Simulation summary

2H-MoS$_2$ (P6$_3$/mmc), vacant S site adjacent to Ta at the Mo position by r²SCAN => lowest energy found relative to the nearest pair (charge -1, 3.98 Å apart) -0.01 eV, lowest energy found relative to the nearest pair (charge -1, 4.61 Å apart) 0.03 eV, lowest energy found relative to the nearest pair (charge -1, 5.08 Å apart) 0.03 eV
zincite (ZnO), S at the O position adjacent to Na at the Zn position by r²SCAN => lowest energy found relative to the nearest pair (charge -1, 3.23 Å apart) -0.35 eV, lowest energy found relative to the nearest pair (charge -1, 3.79 Å apart) -0.23 eV, lowest energy found relative to the nearest pair (charge -1, 4.57 Å apart) -0.15 eV
monoclinic ZrO$_2$, Y at the Zr position adjacent to C at the O position by r²SCAN => lowest energy found relative to the nearest pair (charge -3, 3.88 Å apart) -0.49 eV, lowest energy found relative to the nearest pair (charge -3, 4.05 Å apart) -0.45 eV, lowest energy found relative to the nearest pair (charge -3, 4.27 Å apart) -0.45 eV, lowest energy found relative to the nearest pair (charge -3, 4.4 Å apart) -0.49 eV, lowest energy found relative to the nearest pair (charge -3, 4.47 Å apart) -0.43 eV, lowest energy found relative to the nearest pair (charge -3, 4.52 Å apart) -0.31 eV
3C-SiC (F$\bar{4}$3m), P at the Si position adjacent to a C-on-Si antisite defect by r²SCAN => lowest energy found relative to the nearest pair (charge +1, 4.36 Å apart) -0.01 eV
bixbyite In$_2$O$_3$ (Ia$\bar{3}$), Zn at the In position adjacent to F at the O position by r²SCAN => lowest energy found relative to the nearest pair (charge 0, 4.78 Å apart) 0.41 eV, lowest energy found relative to the nearest pair (charge 0, 4.98 Å apart) 0.40 eV
cubic C (Fd$\bar{3}$m), O substitutional adjacent to a B substitutional by r²SCAN => lowest energy found relative to the nearest pair (charge +1, 2.52 Å apart) 1.75 eV, lowest energy found relative to the nearest pair (charge +1, 2.95 Å apart) 1.98 eV, lowest energy found relative to the nearest pair (charge +1, 3.56 Å apart) 2.30 eV
monoclinic HfO2 (P21/c), N on O's site next to Ti on Hf's site by r²SCAN => lowest energy found relative to the nearest pair (charge -1, 4.6 Å apart) 0.17 eV, lowest energy found relative to the nearest pair (charge -1, 4.92 Å apart) 0.16 eV
wurtzite AlN (P63mc), Ga on Al's site next to a vacancy of Al by r²SCAN (remark: Ga_Al–v_Al can rearrange into a lower defect) => lowest energy found relative to the nearest pair (charge -3, 4.37 Å apart) -0.02 eV
zinc-blende InP, Cd at the In position adjacent to Be at the In position by r²SCAN => lowest energy found relative to the nearest pair (charge -2, 5.91 Å apart) -0.06 eV
wurtzite BeO (P6$_3$mc), F at the O position adjacent to F at the O position by r²SCAN => lowest energy found relative to the nearest pair (charge +2, 3.8 Å apart) -0.23 eV
cubic Y2O3 (Ia-3), Al on Y's site next to F on O's site by r²SCAN => lowest energy found relative to the nearest pair (charge +1, 4.97 Å apart) 0.60 eV, lowest energy found relative to the nearest pair (charge +1, 5.23 Å apart) 0.37 eV
wurtzite GaN (P6$_3$mc), P at the N position adjacent to In at the Ga position by r²SCAN => lowest energy found relative to the nearest pair (charge 0, 3.23 Å apart) -0.55 eV, lowest energy found relative to the nearest pair (charge 0, 3.73 Å apart) -0.36 eV, lowest energy found relative to the nearest pair (charge 0, 3.74 Å apart) -0.31 eV, lowest energy found relative to the nearest pair (charge 0, 4.54 Å apart) -0.19 eV
CuAu-I ordered InGaAs$_2$ (P$\bar{4}$m2), Te at the As position adjacent to S at the As position, alloy with ordered site occupancy by r²SCAN => lowest energy found relative to the nearest pair (charge +2, 5.87 Å apart) -0.06 eV, lowest energy found relative to the nearest pair (charge +2, 5.92 Å apart) -0.07 eV
rutile GeO$_2$ (P4$_2$/mnm), Sb at the Ge position adjacent to F at the O position by r²SCAN => lowest energy found relative to the nearest pair (charge +2, 3.35 Å apart) -0.45 eV, lowest energy found relative to the nearest pair (charge +2, 3.45 Å apart) -0.53 eV, lowest energy found relative to the nearest pair (charge +2, 3.93 Å apart) -0.51 eV, lowest energy found relative to the nearest pair (charge +2, 4.33 Å apart) -0.42 eV, lowest energy found relative to the nearest pair (charge +2, 4.41 Å apart) -0.55 eV
zinc-blende GaAs, Zn at the Ga position adjacent to C at the As position by r²SCAN => lowest energy found relative to the nearest pair (charge -2, 4.7 Å apart) -0.12 eV
beta-Ga2O3 (C2/m), Li on Ga's site next to N on O's site by r²SCAN => lowest energy found relative to the nearest pair (charge -3, 3.64 Å apart) -0.76 eV
zinc-blende ZnTe, Cl at the Te position adjacent to Al at the Zn position by r²SCAN (remark: Al_Zn–Cl_Te can rearrange into a lower defect) => lowest energy found relative to the nearest pair (charge +2, 5.07 Å apart) 0.03 eV
diamond-cubic Ge, Sb substitutional adjacent to an Al substitutional by r²SCAN => lowest energy found relative to the nearest pair (charge 0, 4.01 Å apart) 0.18 eV, lowest energy found relative to the nearest pair (charge 0, 4.71 Å apart) 0.21 eV, lowest energy found relative to the nearest pair (charge 0, 5.68 Å apart) 0.24 eV
HfSiO4 (I41/amd), Al on Si's site next to F on O's site by r²SCAN => lowest energy found relative to the nearest pair (charge 0, 3.3 Å apart) 0.80 eV, lowest energy found relative to the nearest pair (charge 0, 3.53 Å apart) 0.81 eV, lowest energy found relative to the nearest pair (charge 0, 3.99 Å apart) 0.64 eV, lowest energy found relative to the nearest pair (charge 0, 4.34 Å apart) 0.84 eV
Si2N2O (Cmc21), Al on Si's site next to F on O's site by r²SCAN => lowest energy found relative to the nearest pair (charge 0, 3.34 Å apart) 0.84 eV, lowest energy found relative to the nearest pair (charge 0, 3.69 Å apart) 0.84 eV, lowest energy found relative to the nearest pair (charge 0, 3.76 Å apart) 0.88 eV, lowest energy found relative to the nearest pair (charge 0, 4.0 Å apart) 0.89 eV
beta-Si$_3$N$_4$ (P6$_3$/m), C at the Si position adjacent to B at the Si position by r²SCAN => lowest energy found relative to the nearest pair (charge -1, 3.89 Å apart) -0.07 eV
c-Si, Sn substitutional adjacent to a Sb substitutional by r²SCAN => lowest energy found relative to the nearest pair (charge +1, 3.85 Å apart) 0.05 eV, lowest energy found relative to the nearest pair (charge +1, 4.52 Å apart) 0.01 eV, lowest energy found relative to the nearest pair (charge +1, 5.45 Å apart) 0.02 eV
anatase TiO$_2$, vacant O site adjacent to Y at the Ti position by r²SCAN (remark: Y_Ti–v_O(+1) is lower with its parts further apart) => lowest energy found relative to the nearest pair (charge +1, 3.87 Å apart) 0.27 eV, lowest energy found relative to the nearest pair (charge +1, 4.24 Å apart) 0.10 eV, lowest energy found relative to the nearest pair (charge +1, 4.27 Å apart) -0.60 eV
α-Al$_2$O$_3$ (R$\bar{3}$c), Ga at the Al position adjacent to Cl at the O position by r²SCAN => lowest energy found relative to the nearest pair (charge +1, 3.22 Å apart) 0.10 eV, lowest energy found relative to the nearest pair (charge +1, 3.43 Å apart) 0.11 eV, lowest energy found relative to the nearest pair (charge +1, 3.56 Å apart) 0.14 eV, lowest energy found relative to the nearest pair (charge +1, 3.86 Å apart) 0.10 eV, lowest energy found relative to the nearest pair (charge +1, 4.16 Å apart) 0.15 eV, lowest energy found relative to the nearest pair (charge +1, 4.33 Å apart) 0.17 eV